DFT results

## InGa4AlP6 in Pmm2, #25, point defect B_Ga (site 2 of 4), substitution level 1/8
SCAN+rVV10 results
remark: doubtful: it includes the strain energy of another functional's geometry
ΔE_sub: 1.2 eV

## ordered Ga0.375Al0.625P in Amm2, #38, point defect Si_Ga (site 2 of 2), substitution level 1/6
HSE06 results
remark: doubtful
ΔE_sub: 1.7 eV